Simulation summary

BaINSr (R3m, #160) by GLLB-SC → electron effective mass 0.53 m₀
mercuric iodide, isolated sheet by GLLB-SC → electron effective mass 0.50 m₀
ordered Hf0.25Ti0.75O2 (Pmm2, #25) by PBE (remark: doubtful) → electron effective mass 8.75 m₀
Br2Cd3Cl2F2 (Fmmm, #69), -1% uniaxial strain along [001] by LDA → electron effective mass 0.28 m₀
ordered In0.25Ga0.5Al0.25Se (P3m1, #156), -2% biaxial strain in the (0001) plane by PBE+D3(BJ) (remark: doubtful) → electron effective mass 0.51 m₀
CPbSiTe (R3m, #160) by revTPSS (remark: doubtful: the gap is so narrow that the bands may be inverted) → electron effective mass 0.29 m₀
ordered Ga0.625Al0.375Se (P3m1, #156) by r2SCAN → electron effective mass 0.53 m₀
GaN3Sc2 (Immm, #71) by LAK → electron effective mass 0.44 m₀